Crystal, Space group, Case, Theory, Remark, Result, experimental value
ordered In0.2Ga0.4Al0.4N, Cm, -, DFT-LDA, doubtful: it includes the strain energy of another functional's geometry, formation energy per atom -1.00 eV/atom, -
alpha-GeSe, Pnma, -, PET-OMAD-S (machine-learned potential), doubtful: it includes the strain energy of another functional's geometry, formation energy per atom -0.22 eV/atom, "formation enthalpy -50.3 kJ/mol, or -0.26066 eV/atom (298.15 K)"
ordered Ga0.5Al0.5N, P3m1, -, PBE+D3(BJ), -, computed widest gap in the density of states around E_F 2.621 eV; computed HOMO-LUMO gap 2.621 eV, -
SiO2(010) surface, Pna21, 10.6 Å film, GGA-PBE, doubtful: it includes the strain energy of another functional's geometry, surface energy γ 1.92 J/m2, "SiO2 (amorphous): mean surface energy 0.26 J/m² (296 K, total surface energy (enthalpy), heat of solution)"
LuInAl2O6, R3, -, AM05, -, cell volume per atom 10.2 Å^3/atom, -
YB4, P4/mbm, -, GGA-PBE, -, unit-cell parameter a 7.098 Å; lattice parameter c 4.017 Å; theoretical density 4.337 g/cm3; nearest-neighbor distance averaged over all atoms 1.901 Å; shortest nearest-neighbor distance 1.631 Å, "a = 7.09, c = 4.01 Å (tetragonal D1e), density 4.32 g/cm³ (tetragonal, calculated from lattice parameters)"
YLuO3, R3c, -, MACE-MPA-0+D3(BJ) (machine-learned potential), -, cell volume per atom 14.0 Å^3/atom, -
Fe2NiAl3, P-3m1, -, PET-OMat-S (machine-learned potential), -, aggregate shear-wave velocity V_S 4.338 km/s; Debye temperature Θ_D from the average sound velocity 629.1 K, -
Cd3HgS2Se2, Cm, -, GGA-PBE, without LO-TO splitting, highest phonon wavenumber at q = 0 (without LO–TO splitting) 257 cm⁻¹, -
CuZnO2, -, "slab cut parallel to the (110) plane, about 8 Å thick ({110} on the underlying tetragonal axes), with Mg for the outermost Cu", r2SCAN meta-GGA, -, electron affinity (EA) 3.51 eV, -
CoCu2(111) surface, Fm-3m, 6.4 Å film, GGA-PBE, "doubtful: the cells may differ in a second way, such as a distortion that only some of them made, so their differences needn't come from the stated change", total magnetic moment per atom 0.63 μB/atom, -
ZnSnO3(001) surface, C2/m, 18.0 Å film, SevenNet-0 (machine-learned potential), -, surface energy γ 0.56 J/m2, -